Calculated properties

Cs2PbZn2Se4 [C2/m] | r2SCAN+rVV10 shifted to the HSE06 gap | 589 nm index of refraction with vibration direction nearly normal to (001): 2.58 | refractive index nb at 589 nm: 2.68 | principal refractive index at 589 nm (5° from a): 2.72
LaCuSnTeSe2 [Cmcm] | r2SCAN+rVV10 shifted to the HSE06 gap | refractive index along the a axis at 589 nm: 4.52 | refractive index nb at 589 nm: 4.70 | real part of the refractive index for E ∥ c at 589 nm: 3.68
La2ZnO4 [C2/m] | r2SCAN shifted to the HSE06 gap | principal refractive index at 589 nm (40° from a): 1.95 | refractive index nb at 589 nm: 1.97 | RI at 589 nm (11° from the c axis): 1.98
rubidium tantalum sulfide (RbTaS3) [P2_1/m] | r2SCAN+rVV10 shifted to the HSE06 gap | 589 nm index of refraction with vibration direction nearly normal to (001): 2.48 | principal refractive index at 589 nm (5° from a): 2.55 | refractive index nb at 589 nm: 3.37
strontium rhodium osmium oxide (SrRhOsO6) [P312] | r2SCAN shifted to the HSE06 gap | no(589 nm): 3.67 | real part of the refractive index for E ∥ c at 589 nm: 2.14
EuReH9 [P63/mmc] | r2SCAN shifted to the HSE06 gap | no(589 nm): 2.14 | real part of the refractive index for E ∥ c at 589 nm: 2.30
NiP5O14 [P2_1/c] | r2SCAN+U shifted to the HSE06 gap | refractive index nb at 589 nm: 1.32 | index of refraction for 589 nm light polarized perpendicular to the bc-plane: 1.43 | real part of the refractive index for E ∥ c at 589 nm: 1.62
silicon diarsenide [Pnma] | r2SCAN+rVV10 shifted to the HSE06 gap | refractive index along the a axis at 589 nm: 3.84 | refractive index nb at 589 nm: 3.91 | real part of the refractive index for E ∥ c at 589 nm: 3.39
praseodymium dysprosium sulfide (PrDyS3) [Pnma] | r2SCAN shifted to the HSE06 gap | refractive index along the a axis at 589 nm: 2.81 | refractive index nb at 589 nm: 2.86 | real part of the refractive index for E ∥ c at 589 nm: 2.85
C10H4F2 [P2_1/c] | r2SCAN+rVV10 shifted to the HSE06 gap | principal refractive index at 589 nm (20° from a): 1.64 | refractive index nb at 589 nm: 2.08 | RI at 589 nm (25° from the c axis): 2.27
sodium gold sulfide (NaAuS3) [C2/c] | r2SCAN shifted to the HSE06 gap | refractive index nb at 589 nm: 2.21 | RI at 589 nm (9° from the c axis): 2.34 | refractive index n for 589 nm light polarised nearly normal to the b–c plane: 2.89
barium rhodium fluoride (Ba2RhF8) [C2/m] | r2SCAN shifted to the HSE06 gap | refractive index nb at 589 nm: 1.56 | RI at 589 nm (45° from the c axis): 1.59 | principal refractive index at 589 nm (25° from a): 1.66